With r2SCAN+rVV10, we obtain for TaCo2Te6 (space group C2/m, monoclinic) a Co-site Vzz of 1.90 ×10²¹ V/m², a cobalt electric field gradient (EFG) asymmetry parameter of 0.33, a Co quadrupolar coupling constant CQ (absolute value) of 19.3 MHz, a highest Co NQR frequency of 4.09 MHz, a Ta-site Vzz of -21.0 ×10²¹ V/m² and a tantalum electric field gradient (EFG) asymmetry parameter of 0.01.
With DFT-r2SCAN, we obtain for Ge3As4 (space group P-43m) a Ge-site Vzz of -0.139 ×10²¹ V/m², a germanium electric field gradient (EFG) asymmetry parameter of 0.00, a Ge quadrupolar coupling constant CQ (absolute value) of 0.657 MHz, a highest Ge NQR frequency of 0.109 MHz, an As-site Vzz of -9.15 ×10²¹ V/m² and an arsenic electric field gradient (EFG) asymmetry parameter of 0.00.
Calculations on RaNb5O8 (space group P4/m) with DFT-r2SCAN yield a Ra-site Vzz of 15.1 ×10²¹ V/m² and a radium electric field gradient (EFG) asymmetry parameter of 0.00.
With DFT-r2SCAN, we obtain for NbBa2N3 (space group Cmce, orthorhombic) a Nb-site Vzz of 4.50 ×10²¹ V/m², a niobium electric field gradient (EFG) asymmetry parameter of 0.91, a Nb quadrupolar coupling constant CQ (absolute value) of 34.8 MHz and a highest Nb NQR frequency of 5.39 MHz.